Relaxed structures from a DFT study of an O vacancy near the interface of HfO2 on GaN(0001)

They can include metastable forms and reference structures, such as a clean host or a free molecule. Learned potentials proposed many of the starting structures, and made any amorphous part.

A periodic cell (Ga150H8Hf72N150O145, charge -1, net moment 1 μB), relaxed in HSE06:
525
Lattice="11.037 11.47 0 -11.92 11.47 0 0.3635 -0.1144 23.3649" pbc="T T T"
N -2.514 2.592 0.077
N -0.482 4.718 0.142
N -6.581 6.378 0.119
N 1.824 7.039 0.136
N -1.231 7.872 0.094
N -10.486 10.255 0.116
N 0.982 10.258 0.12
N -5.199 11.878 0.096
N 6.276 11.889 0.083
N -2.962 14.068 0.092
N -6.124 14.817 0.085
N 5.342 14.834 0.082
N 2.127 15.443 0.116
N -0.938 16.194 0.144
N 1.402 18.494 0.149
N -1.672 19.346 0.098
N 0.558 1.565 0.193
N 2.594 3.938 0.18
N 4.9 6.369 0.196
N -4.478 8.632 0.212
N 6.986 8.618 0.217
N -7.309 9.335 0.231
N 4.135 9.331 0.165
N 0.129 13.065 0.183
N -3.459 5.631 0.267
N -2.149 10.924 0.336
N 9.322 10.912 0.341
N -3.907 17.102 0.275
N -8.245 12.426 0.391
N 3.222 12.443 0.36
Ga 0.556 8.426 0.7
Ga -2.658 9.075 0.726
Ga -7.525 16.017 0.729
Ga 3.934 16.032 0.716
Ga 0.113 19.898 0.698
Ga -3.12 20.534 0.73
Ga -0.731 2.907 0.823
Ga -3.922 3.78 0.77
Ga 1.295 5.266 0.764
Ga -1.628 6.104 0.816
Ga 5.835 10.055 0.808
Ga -8.683 10.583 0.774
Ga 2.785 10.59 0.757
Ga -3.437 12.315 0.787
Ga 8.043 12.305 0.784
Ga -1.191 14.386 0.814
Ga -4.365 15.25 0.776
Ga 0.822 16.733 0.798
Ga -2.084 17.577 0.818
Ga -4.841 6.855 0.941
Ga 3.53 7.583 0.891
Ga -5.636 10.075 0.852
Ga -6.522 13.082 0.885
Ga 4.948 13.085 0.873
Ga -9.674 13.646 0.906
Ga 1.804 13.67 0.895
Ga 3.118 19.068 0.897
Ga -0.34 11.392 0.989
Ga -5.286 18.332 0.955
Ga -0.787 22.838 1.001
N -3.9 3.809 2.747
N 0.511 8.391 2.709
N -2.595 9.132 2.728
N -7.468 16.031 2.737
N 4.005 16.04 2.717
N 0.072 19.858 2.708
N -3.04 20.601 2.734
N -0.798 2.998 2.79
N 1.362 5.314 2.754
N -1.697 6.096 2.773
N -4.81 6.849 2.847
N 3.574 7.619 2.821
N -5.65 9.969 2.806
N 5.815 9.97 2.779
N -8.749 10.656 2.77
N 2.729 10.663 2.753
N -3.45 12.229 2.758
N 8.026 12.228 2.753
N -6.538 13.002 2.819
N 4.936 13.007 2.804
N -9.656 13.71 2.847
N 1.828 13.724 2.832
N -1.239 14.472 2.791
N -4.34 15.281 2.759
N 0.918 16.784 2.764
N -2.139 17.568 2.778
N 3.139 19.083 2.825
N -0.374 11.416 2.887
N -5.248 18.32 2.866
N -0.818 22.876 2.896
Ga -2.575 2.53 3.406
Ga 2.696 4.05 3.393
Ga -0.384 4.799 3.402
Ga -3.453 5.582 3.422
Ga 4.89 6.328 3.42
Ga 1.794 7.098 3.394
Ga -1.253 7.89 3.379
Ga -4.345 8.659 3.412
Ga 7.125 8.662 3.406
Ga -7.419 9.411 3.407
Ga 4.055 9.413 3.4
Ga 0.981 10.136 3.421
Ga -2.169 10.91 3.412
Ga 9.306 10.905 3.414
Ga -5.204 11.738 3.433
Ga 6.267 11.733 3.417
Ga -8.31 12.44 3.413
Ga 3.167 12.443 3.404
Ga -3.015 14.003 3.408
Ga -6.117 14.799 3.4
Ga 5.358 14.801 3.388
Ga 2.257 15.526 3.4
Ga -0.834 16.27 3.41
Ga -3.896 17.054 3.43
Ga 4.451 17.798 3.427
Ga 1.355 18.571 3.398
Ga -1.696 19.36 3.381
Ga 0.54 21.601 3.43
Ga 0.503 1.74 3.469
Ga 0.063 13.218 3.462
N 5.366 14.778 5.346
N 0.496 1.756 5.409
N 2.706 4.059 5.361
N -0.386 4.814 5.372
N -3.463 5.589 5.376
N 4.91 6.351 5.374
N 1.812 7.108 5.363
N -1.262 7.881 5.354
N -4.344 8.643 5.37
N 7.131 8.648 5.369
N -7.429 9.399 5.367
N 4.047 9.403 5.36
N 0.955 10.156 5.378
N -2.151 10.922 5.368
N 9.324 10.923 5.37
N -5.214 11.704 5.377
N 6.262 11.705 5.364
N -8.315 12.453 5.367
N 3.162 12.456 5.356
N 0.058 13.229 5.404
N -3.017 13.994 5.377
N 8.459 13.994 5.372
N -6.11 14.775 5.358
N 2.267 15.532 5.362
N -0.826 16.286 5.377
N -3.903 17.059 5.385
N 4.472 17.819 5.375
N 1.373 18.578 5.366
N -1.702 19.352 5.356
N 0.513 21.623 5.386
Ga 2.278 2.266 5.979
Ga -0.818 3.04 6.03
Ga 4.475 4.569 5.986
Ga 1.379 5.327 6.003
Ga -1.695 6.101 6.007
Ga -4.797 6.866 6.005
Ga 6.679 6.868 6
Ga 3.582 7.624 5.992
Ga 0.495 8.378 6.013
Ga -2.584 9.146 6.02
Ga 8.891 9.146 6.019
Ga -5.667 9.916 6.001
Ga 5.808 9.919 5.996
Ga -8.754 10.669 5.998
Ga 2.723 10.671 5.992
Ga -0.382 11.433 5.994
Ga 11.094 11.431 5.997
Ga -3.454 12.206 6.013
Ga 8.021 12.205 6.009
Ga -6.545 12.978 5.971
Ga 4.933 12.979 5.963
Ga 1.837 13.737 5.979
Ga -1.259 14.511 6.032
Ga -4.342 15.273 5.997
Ga 7.135 15.272 5.992
Ga 4.036 16.038 5.989
Ga 0.936 16.799 6.007
Ga -2.138 17.573 6.012
Ga 3.142 19.093 5.998
Ga 0.052 19.847 6.019
N 2.279 2.268 7.926
N 4.487 4.57 7.932
N 5.802 9.913 7.946
N -8.762 10.673 7.945
N 2.716 10.676 7.94
N -0.384 11.452 7.949
N -6.535 12.964 7.913
N 4.943 12.965 7.905
N 1.839 13.739 7.926
N 7.143 15.269 7.945
N 4.047 16.04 7.933
N -0.809 3.047 8.005
N 1.379 5.332 7.973
N -1.702 6.101 7.973
N -4.802 6.872 7.967
N 6.676 6.873 7.966
N 3.578 7.626 7.957
N 0.486 8.382 7.973
N -2.586 9.155 7.98
N 8.893 9.155 7.98
N -5.675 9.91 7.951
N 11.094 11.451 7.951
N -3.452 12.194 7.967
N 8.025 12.194 7.964
N -1.25 14.518 8.007
N -4.334 15.27 7.951
N 0.938 16.802 7.977
N -2.143 17.573 7.978
N 3.138 19.094 7.961
N 0.044 19.851 7.979
Ga 2.727 4.048 8.543
Ga -8.302 12.469 8.532
Ga 3.178 12.47 8.531
Ga -6.113 14.746 8.532
Ga 5.365 14.744 8.532
Ga 2.286 15.518 8.545
Ga 0.531 1.749 8.59
Ga -0.383 4.846 8.637
Ga -3.475 5.594 8.582
Ga 4.904 6.355 8.587
Ga 1.818 7.119 8.603
Ga -1.282 7.881 8.643
Ga -4.353 8.66 8.631
Ga 7.125 8.662 8.625
Ga -7.434 9.407 8.595
Ga 4.043 9.409 8.589
Ga 0.94 10.181 8.561
Ga -2.125 10.928 8.637
Ga 9.352 10.928 8.636
Ga -5.228 11.685 8.583
Ga 6.249 11.688 8.58
Ga 0.09 13.22 8.59
Ga -3.029 13.975 8.582
Ga 8.45 13.975 8.579
Ga -0.826 16.318 8.642
Ga -3.917 17.066 8.585
Ga 4.464 17.824 8.593
Ga 1.378 18.59 8.608
Ga -1.725 19.351 8.649
Ga 0.499 21.651 8.564
N 2.762 4.038 10.48
N -3.5 5.588 10.533
N -7.449 9.416 10.55
N 4.029 9.419 10.544
N 0.934 10.196 10.496
N -5.219 11.671 10.528
N 6.258 11.676 10.526
N -8.28 12.477 10.454
N 3.2 12.478 10.454
N 8.449 13.955 10.549
N -6.106 14.728 10.459
N 5.372 14.725 10.459
N 2.319 15.508 10.482
N -3.941 17.06 10.538
N 0.492 21.667 10.498
N 0.563 1.764 10.563
N -0.373 4.857 10.65
N 4.876 6.357 10.554
N 1.797 7.118 10.586
N -1.29 7.881 10.602
N -4.364 8.676 10.584
N 7.114 8.681 10.577
N -2.102 10.938 10.601
N 9.377 10.939 10.601
N 0.121 13.236 10.563
N -3.03 13.955 10.552
N 4.436 17.825 10.559
N 1.356 18.59 10.589
N -1.734 19.35 10.609
N -0.819 16.33 10.655
Ga 2.368 2.266 11.12
Ga -0.806 3.028 11.068
Ga 4.522 4.531 11.117
Ga 1.471 5.281 11.14
Ga -4.813 6.894 11.143
Ga 6.664 6.899 11.133
Ga 0.469 8.448 11.123
Ga -8.773 10.719 11.082
Ga 2.705 10.719 11.081
Ga -6.527 12.962 11.149
Ga 1.926 13.736 11.12
Ga -1.25 14.5 11.068
Ga -4.372 15.255 11.056
Ga 7.106 15.255 11.052
Ga 4.082 15.999 11.118
Ga 1.026 16.753 11.138
Ga 0.027 19.921 11.126
Ga 3.564 7.658 11.184
Ga -0.341 11.451 11.249
Ga -3.48 12.143 11.168
Ga 7.999 12.143 11.166
Ga 4.951 12.962 11.158
Ga 3.123 19.127 11.192
Ga -1.776 6.121 11.298
Ga -2.601 9.16 11.334
Ga 8.875 9.163 11.335
Ga -5.707 9.94 11.267
Ga 5.771 9.943 11.258
Ga 11.137 11.451 11.254
Ga -2.223 17.594 11.314
O -0.886 2.79 12.916
O 2.072 5.282 12.95
H -2.627 9.253 12.889
H 8.845 9.255 12.89
O -8.98 11.027 12.862
O 2.497 11.03 12.862
O -6.561 12.753 12.947
O -1.33 14.268 12.916
O -4.397 15.159 12.926
O 7.076 15.155 12.921
O -7.12 15.714 12.943
O 4.356 15.703 12.943
O 1.619 16.754 12.947
O 2.497 2.388 13.008
O -5.073 6.897 12.984
O 6.409 6.916 12.973
O 0.634 8.625 12.996
O 4.915 12.747 12.959
O 2.061 13.849 13.01
O 0.192 20.105 12.997
O 0.328 0.088 13.123
O -2.21 6.239 13.073
O 3.392 7.882 13.066
O -5.826 9.925 13.126
O 5.648 9.932 13.117
O -0.111 11.558 13.117
O -3.618 12.093 13.091
O 7.862 12.089 13.087
O -2.666 17.715 13.092
O 2.951 19.339 13.075
Hf 1.547 7.052 13.903
Hf -3.103 13.945 13.915
Hf 8.375 13.945 13.911
Hf 1.092 18.528 13.905
Hf 0.699 1.943 13.979
Hf 0.246 13.413 13.978
Hf -5.037 5.105 14.082
Hf -5.477 16.591 14.07
Hf -6.344 8.043 14.189
Hf 5.14 8.057 14.169
Hf -8 12.302 14.158
Hf 3.456 12.318 14.159
Hf -10.251 10.213 14.347
Hf 1.218 10.21 14.334
Hf 2.907 15.833 14.345
Hf 3.361 4.357 14.357
O 4.713 6.066 14.602
Hf -4.596 11.089 14.621
Hf 6.866 11.102 14.615
O 4.27 17.513 14.614
O -0.028 6.005 14.696
O -0.481 17.472 14.694
Hf -2.04 6.193 15.013
O -4.671 9.013 14.989
O 6.8 9.025 14.988
Hf -2.487 17.66 15.033
O -2.498 4.102 15.061
O -10.038 12.284 15.137
O -2.912 15.576 15.064
O 1.476 3.435 15.171
O -8.387 10.465 15.16
O 3.063 10.486 15.168
O 1.409 12.291 15.152
O 1.056 14.909 15.164
O -1.457 13.293 15.346
O -1.031 1.852 15.36
O 2.43 5.919 15.438
O -7.942 14.006 15.442
O 1.982 17.403 15.425
O 1.473 8.297 15.482
O -6.339 11.869 15.528
O 5.111 11.876 15.541
O -4.161 13.2 15.525
O 7.282 13.179 15.495
O 3.518 14.014 15.459
O 1.008 19.774 15.483
O -4.04 6.288 15.554
O -4.487 17.772 15.557
O -5.916 15.576 15.744
O -0.156 10.153 15.802
O 5.567 15.57 15.772
O -0.597 21.651 15.814
O -2.935 10.739 15.858
O 8.516 10.742 15.871
O -7.206 8.385 16.109
O 4.286 8.421 16.099
O -1.79 7.945 16.225
Hf 0.714 4.956 16.334
Hf 0.255 16.418 16.329
O -2.251 19.415 16.267
Hf -3.628 8.889 16.662
Hf 7.808 8.872 16.675
Hf -1.186 11.656 16.674
Hf 10.245 11.663 16.669
Hf -5.92 13.714 16.709
Hf 5.553 13.709 16.694
Hf -7.266 10.4 16.847
Hf -2.1 3.157 16.919
O -1.484 5.281 16.858
Hf 4.176 10.428 16.854
Hf -2.556 14.617 16.915
O -1.911 16.725 16.894
Hf 2.995 7.178 16.999
Hf -9.383 13.659 17.04
Hf 2.051 13.709 17.049
Hf 2.521 18.611 17.022
O -5.239 10.177 17.142
Hf 0 8.585 17.192
O 6.209 10.188 17.152
Hf -0.444 20.078 17.201
O 4.569 5.83 17.279
O 4.211 17.353 17.323
O 2.408 4.289 17.365
Hf -4.804 5.469 17.407
O 1.993 15.847 17.358
Hf -5.335 16.947 17.392
O 0.821 1.217 17.511
O 0.778 6.605 17.506
O -0.49 14.963 17.49
O 0.298 18.077 17.481
O -0.103 3.637 17.641
O 0.42 12.613 17.578
O 7.094 14.937 17.567
O -4.401 14.968 17.573
O -8.344 11.984 17.672
O 3.101 12.03 17.698
O -4.553 7.499 17.874
O 6.829 7.517 17.87
O 2.036 8.92 17.896
O 1.588 20.379 17.892
O -2.125 12.908 18.03
O 9.366 12.927 18.038
O -7.466 14.345 18.098
O 3.974 14.318 18.105
O -0.876 10.191 18.185
O -1.342 21.708 18.195
O -5.827 12.39 18.329
O 5.668 12.413 18.351
O -3.3 9.584 18.677
O 8.132 9.572 18.704
O -7.066 9.821 18.835
Hf 3.387 16.218 18.804
O -3.511 17.381 18.834
Hf 3.706 4.767 18.863
Hf -1.073 5.607 18.868
O -3.043 5.804 18.858
O 4.368 9.942 18.854
Hf -1.562 17.2 18.871
O 3.264 6.889 19.09
O -1.008 7.64 19.107
O 2.614 18.201 19.09
O -1.323 19.199 19.12
Hf 0.111 2.268 19.187
Hf -5.129 10.588 19.177
Hf 6.335 10.597 19.177
Hf -0.395 13.736 19.17
O 5.43 16.336 19.244
O -6.084 16.396 19.226
O 2.257 2.465 19.26
O 1.665 14.229 19.311
O -1.412 3.688 19.646
Hf 3.88 12.628 19.616
Hf -7.638 12.704 19.597
O -1.806 15.255 19.568
Hf -3.591 7.606 19.699
Hf 2.868 8.906 19.739
Hf -8.644 8.973 19.74
Hf -4.167 19.096 19.738
Hf -1.845 10.488 19.948
Hf 9.618 10.504 19.955
O 1.872 5.003 20.132
O -0.519 12.037 20.294
O -0.131 0.634 20.371
O -5.052 8.92 20.44
O 6.223 8.873 20.419
O 2.347 10.695 20.421
O -9.171 10.766 20.362
O -3.572 11.636 20.432
O 7.887 11.639 20.437
O -6.319 13.978 20.642
O -6.228 11.549 20.732
O 5.105 13.993 20.69
O 1.353 7.871 20.846
O 5.26 11.561 20.754
O 0.921 16.604 20.788
O 0.916 19.403 20.897
O -2.919 20.197 20.944
O 4.075 4.624 21.045
O -2.435 8.725 20.972
O 3.463 16.184 20.955
O -1.23 5.854 21.065
O -7.481 7.955 21.135
Hf -5.754 15.897 21.1
Hf 5.718 15.89 21.149
O -1.829 17.396 21.058
O 0.322 3.01 21.243
O -4.582 6.47 21.185
O -5.061 17.942 21.217
Hf -0.62 7.846 21.291
O -0.333 9.881 21.254
O 2.504 12.975 21.31
O -0.269 14.322 21.266
O -3.943 14.869 21.257
O 7.49 14.896 21.283
Hf -1.086 19.344 21.292
O -0.805 21.386 21.266
Hf 2.283 3.454 21.448
Hf 2.739 6.479 21.406
O -8.942 13.007 21.409
Hf 1.678 14.828 21.439
Hf 2.199 17.932 21.429
Hf -4.841 12.813 21.496
Hf 6.642 12.835 21.508
Hf 0.992 11.421 21.616
Hf -10.493 11.485 21.64
Hf -1.928 15.412 21.635
Hf -1.449 3.903 21.67
Hf -5.701 8.03 22.07
Hf 5.625 7.952 22.065
H -3.213 5.749 22.643
H -1.676 10.807 22.693
H 9.813 10.788 22.7
H -7.94 12.43 22.739
H 3.535 12.436 22.709
H -3.661 17.232 22.654
